First-principles data

When an In atom (neighbours O at 2.08, 2.10, 2.14, 2.18 and 2.41 Å; nearest metal Zn at 3.23 Å; 2.12 Å from the defect) at an O vacancy (charge +2; the missing O was bonded to 1 In, 1 Ga and 1 Zn; nearest metals Ga at 1.9 Å, In at 2.1 Å, Zn at 2.3 Å, Zn at 3.2 Å and Zn at 3.3 Å) in amorphous In-Ga-Zn oxide (In:Ga:Zn = 1:1:4) is calculated with DFT-r2SCAN (remark: such values missed their lab check, which had only other elements; a learned potential made the glass; includes a lasting rearrangement of the glass), the C_Q (e²qQ/h) of ¹¹⁵In is -187 MHz and the η_Q is 0.65.

We ran CCSD(T)//ωB97X-D3(BJ) on the gas-phase dissociative electron attachment e⁻ + SiMe2Et → SiMeEt + CH3⁻ (remark: not checked against measurements) and found that its thermochemical threshold at 0 K is 2.58 eV.

We ran HSE06 ΔSCF on r²SCAN geometries on an O atom (neighbours Ga at 1.94 Å (which has 3 O), Zn at 1.95 Å (4 O), In at 2.04 Å (5 O); 2.61 Å from the defect) at an O vacancy holding one H (charge -1; as H on metal; the missing O was bonded to 2 Ga and 1 Zn; nearest metals Ga at 1.4 Å, Ga at 1.4 Å, Zn at 1.9 Å, Ga at 3.8 Å and In at 3.8 Å) in low-density a-InGaZnO4 model with ρ = 5.24 g·cm⁻³ (remark: not checked against measurements; a learned potential made the glass; metals trap two of the electrons, and in HSE06 such forms are almost never as stable as charge +1; without the cell's charged background, about 0.2 eV higher per unit of positive charge) and found that its core-electron binding energy shift ΔCEBE of O 1s from the O mean in the defect-free film is -0.50 eV.

We ran r²SCAN+rVV10 on the etch step *PtF4 + *F → PtF5(g) (the Pt is an adatom, and takes F from the terrace) on Pt(111) with 0.9×10¹⁴ cm⁻² F adsorbed on the terrace (lateral cell area of 1.07 nm²) (remark: not checked against measurements; its electronic state is in doubt; the open-shell product is less sure) and found that its overall activation barrier including product desorption (maximum energy increase from any state to a subsequent one) is 4.51 eV.

When the stacking fault (2,3) on (0001) in SiC (space group P63mc) (6H polytype, Zhdanov numbers counted towards the Si face) is calculated with LDA on r²SCAN geometries, the potential energy offset for electrons across the fault, cation-face side minus anion-face side is 0.044 eV.

We ran r²SCAN-D4//ωB97X-D3(BJ) on the O-loss channel forming TeF2⁻ in DEA to gaseous TeOF2 (remark: not checked against measurements) and found that its thermochemical threshold at 0 K is 2.23 eV.

We ran PBEsol + a wind-force scattering model on the hop of a host Ta atom into an adjacent Ta vacancy in ditantalum silicide (space group I4/mcm) (jump vector (0.5, 0.17, 0) in fractional coordinates, jump length 3.26 Å) (remark: the same calculation in r2SCAN missed its lab check; its sign is often wrong in transition metals) and found that its electron-wind parameter K = ρZ_wind for I ∥ jump vector, counted negative when the wind drives the atom along the electron flow is -97 micro-ohm cm.

We ran scalar-relativistic Hartree-Fock on the isolated neutral Al–Si diatomic system (lowest-energy state found, with respect to the isolated atoms) (remark: not checked against measurements) and found that its interaction energy at a separation of 0.125 Å is 9392.1 eV, its interaction energy at a separation of 0.15 Å is 6924.9 eV, its interaction energy at a separation of 0.2 Å is 4077.6 eV, its interaction energy at a separation of 0.25 Å is 2566.2 eV, its interaction energy at a separation of 0.3 Å is 1709.8 eV and its interaction energy at a separation of 0.35 Å is 1201.1 eV.

We ran DD-RSH-CAM on a zinc interstitial (Zn_i) in aluminium antimonide (space group F-43m) (remark: a lower state may be missing; this method missed its lab check on levels) and found that its zero-phonon line energy E_ZPL for capture of an electron by the defect with charge +1 is 1.05 eV, its relaxation energy E_rel (electron capture, initial charge +1) is 0.07 eV, its E_em (radiative e⁻ capture, initial charge +1) is 0.98 eV and its free-to-bound emission linewidth at 300 K (electron capture in charge state +1) is 0.14 eV.

We ran r²SCAN-D4//ωB97X-D3(BJ) on the gas-phase ion-pair formation e⁻ + FeCp(NH2) → Fe(NH2)⁺ + Cp⁻ + e⁻ (remark: not checked against measurements) and found that its thermochemical threshold at 0 K is 9.06 eV.

We ran DFT-r2SCAN on an O atom (bonded to 4 Zn; 2.68 Å from the defect) at interstitial H (charge -1; as H on metal; nearest metals Ga at 1.7 Å, Zn at 2.0 Å, Zn at 2.4 Å, Zn at 2.8 Å and Zn at 3.2 Å) in amorphous In-Ga-Zn oxide (In:Ga:Zn = 2:1:3) (remark: such values missed their lab check; a learned potential made the glass; usually not the lowest form at this charge) and found that its C_Q (e²qQ/h) of ¹⁷O is 1.96 MHz and its η_Q is 0.68.

We ran r²SCAN+rVV10 on HCl/h-BN (single molecule, free-standing monolayer, vacancy of one N and its three neighbours, 6 rim atoms replaced by O) (remark: r2SCAN+rVV10 missed its lab check on the few such cases measured) and found that its ΔE (free gas → permeation TS) is 1.59 eV, its ΔE_ads in the physisorption well (negative when bound) is -0.390 eV and its activation barrier E_a for the physisorbed species to penetrate the sheet is 1.98 eV.